{"compound": "Ga₆Pt₄Sr", "space_group": "#187", "method": "DFT (r2SCAN)", "bare plasma frequency ωpl [eV]": 5.02, "root-mean-square Fermi velocity [×10⁵ m/s]": 6.60, "ρ0 × λ [×10⁻¹⁶ Ω m²]": 14.4, "minimum unscreened plasma frequency [eV]": 3.80, "Drude plasma energy (maximum over directions) [eV]": 6.84, "ρλ along the most favorable axis [×10⁻¹⁶ Ω m²]": 8.75}
{"compound": "Rh₆Mg₂N", "space_group": "#225", "method": "DFT (r2SCAN)", "remark": "metallic, and in good metals electrons carry most of the heat", "bulk-to-shear modulus ratio": 2.24, "longitudinal sound velocity vL [km s⁻¹]": 6.00, "shear wave velocity [km s⁻¹]": 3.18, "Debye velocity [km s⁻¹]": 3.55, "Debye temperature TD [K]": 445, "minimum phonon thermal conductivity [W m-1 K-1]": 1.2}
{"compound": "V₂BaO₅", "space_group": "#59", "method": "r2SCAN+U", "E_above_hull [meV atom⁻¹]": 37, "crystallographic density Dx [g cm⁻³]": 4.56}
{"compound": "Ca₄Sr₅Ba₂", "space_group": "#12", "method": "DFT (r2SCAN)", "stiffness coefficient c44 [GPa]": 10.1, "stiffness coefficient c55 [GPa]": 7.6, "stiffness coefficient c66 [GPa]": 2.3, "stiffness coefficient c15 [GPa]": 2.1, "stiffness coefficient c25 [GPa]": 4.8, "stiffness coefficient c35 [GPa]": -5.6}
{"compound": "SnCdCs₂F₆", "space_group": "#123", "method": "DFT (r2SCAN)", "main component Vzz of the EFG tensor at Cs [×10²¹ V/m²]": 0.32, "ηQ(Cs)": 0.00, "magnitude of CQ(Cs) [MHz]": 0.026, "position of the highest-frequency peak in the cesium NQR spectrum [MHz]": 0.006, "main component Vzz of the EFG tensor at Cd [×10²¹ V/m²]": -6.19, "ηQ(Cd)": 0.00}
{"compound": "C₂₆H₂₄CoF₂N₈O₁₀", "space_group": "#2", "method": "r2SCAN+rVV10", "mean atoms-in-molecules (AIM) charge on Co [e]": 1.45, "mean atoms-in-molecules (AIM) charge on C [e]": 0.64, "mean atoms-in-molecules (AIM) charge on O [e]": -1.26, "mean atoms-in-molecules (AIM) charge on N [e]": -1.32, "mean atoms-in-molecules (AIM) charge on H [e]": 0.27, "mean atoms-in-molecules (AIM) charge on F [e]": -0.68}
{"compound": "Pu₂RbCl₅", "space_group": "#140", "method": "r2SCAN+U", "minimum Pu–Cl interatomic distance [Å]": 2.89, "minimum Rb–Cl interatomic distance [Å]": 3.50}
{"compound": "Cs4La3PuO8", "space_group": "R-3m", "method": "DFT (r2SCAN)", "electron DOS effective mass [m0]": 0.63, "300 K effective density of conduction-band states NC [cm⁻³]": 1.3e+19, "energy distance to the next-lowest conduction band with the same spin orientation [eV]": 0.00, "energy offset to the CBM of the other spin channel [eV]": 0.03, "hole density-of-states effective mass [m0]": 8.3, "effective density of states for holes at T = 300 K [cm⁻³]": 6e+20}
{"compound": "Hf5Ga2Bi", "space_group": "I4/mcm", "method": "DFT (r2SCAN)", "magnitude of CQ(Bi) [MHz]": 62.9, "position of the highest-frequency peak in the bismuth NQR spectrum [MHz]": 10.5}
{"compound": "C7H12O10SZn", "space_group": "Cc", "method": "r2SCAN+rVV10", "me* [m0]": 12.00}
{"compound": "SnHf₂C", "space_group": "#160", "method": "DFT (r2SCAN)", "avg. Im ε_inter for λ from 800 to 2500 nm": 18}
{"compound": "Fe₄NbB₂", "space_group": "#65", "method": "DFT (r2SCAN)", "CIELAB lightness L*": 80, "a* value": 0.00, "b*": 4, "chroma C*": 4}
{"compound": "InBiS₂", "space_group": "#11", "method": "r2SCAN+rVV10", "average volume of bismuth atoms by Bader partitioning [Å3]": 26.9, "average volume of indium atoms by Bader partitioning [Å3]": 26.1, "average volume of sulfur atoms by Bader partitioning [Å3]": 28.6}
{"compound": "Al₁₁PdSr", "space_group": "#12", "method": "DFT (r2SCAN)", "absorptive part of the interband relative permittivity at 0.5 eV": 151, "absorptive part of the interband relative permittivity at 0.75 eV": 104, "absorptive part of the interband relative permittivity at 1 eV": 72, "absorptive part of the interband relative permittivity at 1.25 eV": 58, "absorptive part of the interband relative permittivity at 1.5 eV": 45, "absorptive part of the interband relative permittivity at 2 eV": 29}
{"compound": "Mg7Pd", "space_group": "R-3m", "method": "DFT (r2SCAN)", "mean atoms-in-molecules (AIM) charge on Mg [e]": 0.59, "mean atoms-in-molecules (AIM) charge on Pd [e]": -4.14}
{"compound": "Sr2Au4GaAl3", "space_group": "P-4m2", "method": "DFT (r2SCAN)", "Au 5d orbital occupancy per atom": 9.6, "centroid of the occupied Au 5d PDOS (EF = 0) [eV]": -5.28, "Ga 4s orbital occupancy per atom": 1.4, "centroid of the occupied Ga 4s PDOS (EF = 0) [eV]": -6.29, "Ga 4p orbital occupancy per atom": 2.5, "centroid of the occupied Ga 4p PDOS (EF = 0) [eV]": -2.99}